Calculated properties

Crystal & Space group & Theory & Remark & Enthalpy of mixing ΔH_mix from the C2/m end members Ag7Sn3 and Ag7In3 [meV/atom] \\
\hline
Ag7In2Sn & Cm & GAM & doubtful & -2.191 \\